At the r2SCAN+D3(BJ) level, Lu2AuCu (space group Pmc21) shows a mean atomic volume of 20.8 Å3/atom.

At the DFT-PBEsol level, Ti2Pd2GaSb (space group Ama2) shows a mean atomic volume of 18.2 Å3/atom.

At the PET-OMat-S (machine-learned potential) level, Sc6Bi2SbTe3 (space group C2/m) shows a mean atomic volume of 26.3 Å3/atom.

According to rev-vdW-DF2, LaClAt2 (space group R3m) (+3% biaxial strain in the (0001) plane) has a mean atomic volume of 40.2 Å3/atom.